DFT results

crystal, symmetry, method, result
PrB2O4Cl, P-1, r2SCAN+rVV10, ρ 4.16 g/cm3; decomposition energy ΔE_d (compound minus competing phases) 2 meV atom⁻¹
ReB, Pmma, DFT-PBE, magnetization M 0.00 Bohr magnetons per atom
MnMoVTi, F-43m, DFT-PBE, magnetization M 0.00 Bohr magnetons per atom
Lu4C3, Pm-3m, DFT-r2SCAN, cell volume per atom 16.5 Å^3/atom
CuIrS2, Pnma, DFT-r2SCAN, bulk modulus B_0 115 GPa
Re2Ru2Ni3O12, C2/m, DFT-PBE, calculated E_gap 0.00 eV
Ti2TcOs, Fm-3m, DFT-r2SCAN, cell volume per atom 14.7 Å^3/atom
NaCrF4, C2, r2SCAN+U, magnetization M 0.00 Bohr magnetons per atom
ZnBaS2, I-42d, DFT-r2SCAN, ρ 4.45 g/cm3; decomposition energy ΔE_d (compound minus competing phases) 105 meV atom⁻¹; cohesive energy per atom 3.97 eV/atom
LiCu3VTe4, P-43m, DFT-r2SCAN, maximum local magnetic moment 1.41 μB; magnetisation μ_0M 0.05 T; spin polarization ratio at the Fermi energy (absolute value) 100 %; E(lowest non-FM order) − E(FM) 12 meV per magnetic atom
GeCH6, Cmc21, r2SCAN+D4, magnetization M 0.00 Bohr magnetons per atom
GaIn3Br4, Pmma, r2SCAN+rVV10, cell volume per atom 30.8 Å^3/atom